Simulation summary

| crystal | case | functional | remark | result |
|---|---|---|---|---|
| Me-amd* + N2H4* → HMe-amd* + NH2NH* on the Ir(111) surface | HMe-amd: N,N'-dimethylacetamidine, Me-amd: N,N'-dimethylacetamidinate | rev-vdW-DF2 | the barrier may be too low, as DFT didn't follow the whole path | d_TS(N-H), breaking bond 1.32 Å; N-H bond length in the transition state (forming bond) 1.29 Å; TS imaginary mode frequency with a frozen slab (absolute value) 1137 cm⁻¹; net Bader charge of the adsorbate at the transition state -0.04 e; ZPE(TS) − ZPE(reactant state) -0.13 eV |
| AlMe3 adsorbed on GaAs(100)-(2×2), ending in As-S pairs | coverage 0.78 per nm², reacted: split into AlC2H6 (on As and S) and CH3 (on As), 1 Al-C bond opened | HSE06-D3//r2SCAN+rVV10 | not checked against measurements; counts from the monomer, though the vapour can be largely dimers; other products may be lower | reaction energy for chemisorption from the gas, with reaction at the surface (negative = exothermic) -1.87 eV |